{"compound": "CO(ad) on Ir(111) precovered with the same species at an areal density of 7.8 nm⁻²", "system": "periodic surface cell of 1.03 square nanometres", "method": "rev-vdW-DF2", "remark": "the layer rearranges into a higher form than its reference, and a lower one may exist", "minimum adsorbate–surface C–Ir distance [Å]": 1.85, "d(C–O) in the adsorbate [Å]": 1.16}